First-principles data

Crystal & Space group & Case & Method & Result \\
\hline
titanium ditelluride (TiTe$_2$) & P6$_3$mc & Bi$_{\mathrm{Te}}$ center (site 1 of 2), 1 in 16 & optPBE-vdW & density of states within about 0.4 eV of the Fermi level 0.577 states/eV per atom \\
ordered In$_{0.8}$Al$_{0.2}$N & Cm & neutral V$_{\mathrm{N}}$ center (site 5 of 5), 30-atom cell & r²SCAN & largest shift of a host atom 0.259 Å \\